Simulation summary

formula & symmetry & case & functional & formation energy [eV] \\
\hline
Sn2GeSiO8 & P2/m & neutral O vacancy (next to 1 Ge and 2 Sn), 48-atom cell, from the pure elements & MACE-MPA-0 (machine-learned potential) & 3.9 \\
Ge4Si3C & R3m & neutral Si-on-C antisite, 32-atom cell, from the pure elements & r2SCAN meta-GGA & -2.8 \\
PbCdNa2 & F-43m, cubic & neutral cadmium-on-lead antisite defect, vs. pure elements, 32 atoms/cell & PET-OMat-S (machine-learned potential) & 0.1 \\
InLi & Pm-3m, cubic & neutral missing lithium atom, Li-rich limit, 32-atom supercell & DFT (PBEsol) & 0.9 \\